With r²SCAN, we obtain for Ca7Pd2Ag2 in Imm2 a CIE 1976 lightness of 84, an a* (CIELAB colour) of 1, a b* of 12 and a CIELAB chroma of 12.

With r²SCAN, we obtain for Ba2AlTe3O12 in R-3m a ΔE_f of -1.88 eV atom⁻¹.